{"compound": "CaNSbSr2", "space_group": "P4/mmm, #123", "method": "r2SCAN+rVV10", "energy separation between the two highest valence bands [eV]": 0.00}
{"compound": "cubic AsGa", "method": "r2SCAN", "energy separation between the two highest valence bands [eV]": 0.00}
{"compound": "Ag8As3S16Sb5", "space_group": "P1, #1", "method": "r2SCAN", "energy separation between the two highest valence bands [eV]": 0.00}
{"compound": "Dy2Li2S6Zr", "space_group": "C2/m, #12", "method": "r2SCAN", "energy separation between the two highest valence bands [eV]": 0.01}
{"compound": "AlLa3MgTe7", "space_group": "P63, #173", "method": "r2SCAN+rVV10", "energy separation between the two highest valence bands [eV]": 0.00}
{"compound": "Ba2PdHfO6", "space_group": "Fm-3m", "method": "r2SCAN", "energy separation between the two highest valence bands [eV]": 0.00}
{"compound": "BiBr6CaRb", "space_group": "P312, #149", "method": "r2SCAN+rVV10", "energy separation between the two highest valence bands [eV]": 0.28}
{"compound": "C6H4ClIO", "space_group": "P21/c, #14", "method": "r2SCAN+rVV10", "energy separation between the two highest valence bands [eV]": 0.00}
{"compound": "CaCuSTe2Y", "space_group": "Cmcm, #63", "method": "r2SCAN", "energy separation between the two highest valence bands [eV]": 0.00}
{"compound": "BrClCsCu", "space_group": "Cmcm, #63", "method": "r2SCAN+rVV10", "energy separation between the two highest valence bands [eV]": 0.02}
{"compound": "C8H20F4O4Te", "space_group": "P21, #4", "method": "r2SCAN+rVV10", "energy separation between the two highest valence bands [eV]": 0.00}
{"compound": "C19H21NO3", "space_group": "P1", "method": "r2SCAN+rVV10", "energy separation between the two highest valence bands [eV]": 0.35}
{"compound": "Cl4K2Mg", "space_group": "I4/mmm, #139", "method": "r2SCAN+rVV10", "energy separation between the two highest valence bands [eV]": 0.03}
{"compound": "Cu2GaAlTe4", "space_group": "I-4", "method": "r2SCAN+rVV10", "energy separation between the two highest valence bands [eV]": 0.00}
{"compound": "DyErN4Sm2", "space_group": "P2/m, #10", "method": "r2SCAN", "energy separation between the two highest valence bands [eV]": 0.00}
{"compound": "Na2PmErTe4", "space_group": "P2/m", "method": "r2SCAN+rVV10", "energy separation between the two highest valence bands [eV]": 0.00}